First-principles data

Within phonons at Γ and the response to a field (r²SCAN), Ag2GaBSe4 (I-4) is found to have a static permittivity, as AMSET was given it of 10.7 and a polar phonon's effective energy of 22 meV. BaSnGe3O9 (P-6c2) was studied in phonons at Γ and the response to a field (r²SCAN), where its static permittivity, as AMSET was given it equals 8.8 and its polar phonon's effective energy equals 41 meV. AgCuCdSiTe4 (I-4) was studied in phonons at Γ and the response to a field (r²SCAN), where its static permittivity, as AMSET was given it equals 12.0 and its polar phonon's effective energy equals 19 meV. Within phonons at Γ and the response to a field (r²SCAN+rVV10), LaY3S6 (P21/m) is found to have a static permittivity, as AMSET was given it of 15.2 and a polar phonon's effective energy of 40 meV. Within phonons at Γ and the response to a field (r²SCAN+rVV10), Ag2Ga2TeS3 (C2) is found to have a static permittivity, as AMSET was given it of 10.0 and a polar phonon's effective energy of 29 meV. Within phonons at Γ and the response to a field (r²SCAN+rVV10), ScGaS3 (Cmc21) (temperature: 900, carriers: electrons, doping: 19) is found to have a static permittivity, as AMSET was given it of 11.2 and a polar phonon's effective energy of 45 meV. Within phonons at Γ and the response to a field (r²SCAN), MgSiAsP (I212121) is found to have a static permittivity, as AMSET was given it of 10.5 and a polar phonon's effective energy of 49 meV. ilmenite-type lithium metaarsenate (temperature: 300, carriers: electrons, doping: 19) was studied in phonons at Γ and the response to a field (r²SCAN+rVV10), where its static permittivity, as AMSET was given it equals 9.9 and its polar phonon's effective energy equals 80 meV. Within phonons at Γ and the response to a field (r²SCAN), Mg2PbGeP4 (I-4) is found to have a static permittivity, as AMSET was given it of 12.7 and a polar phonon's effective energy of 35 meV. Within phonons at Γ and the response to a field (r²SCAN), KMgBO3 (P213) is found to have a static permittivity, as AMSET was given it of 5.9 and a polar phonon's effective energy of 49 meV. Within phonons at Γ and the response to a field (r²SCAN+rVV10), Al2SnTe (I-42d) is found to have a static permittivity, as AMSET was given it of 13.4 and a polar phonon's effective energy of 31 meV. Within phonons at Γ and the response to a field (r²SCAN), Cu2Al2TeS3 (C2) is found to have a static permittivity, as AMSET was given it of 8.8 and a polar phonon's effective energy of 48 meV. Within phonons at Γ and the response to a field (r²SCAN+rVV10), InSiSe3 (P-31m) is found to have a static permittivity, as AMSET was given it of 13.2 and a polar phonon's effective energy of 23 meV. Within phonons at Γ and the response to a field (r²SCAN), BaSr2AlO4F (I4/mcm) is found to have a static permittivity, as AMSET was given it of 13.3 and a polar phonon's effective energy of 51 meV. Sc2TeSe2 (Immm) was studied in phonons at Γ and the response to a field (r²SCAN), where its static permittivity, as AMSET was given it equals 20.8 and its polar phonon's effective energy equals 33 meV. barium zincate (P3121) (temperature: 300, carriers: electrons, doping: 19) was studied in phonons at Γ and the response to a field (r²SCAN+rVV10), where its static permittivity, as AMSET was given it equals 13.1 and its polar phonon's effective energy equals 49 meV.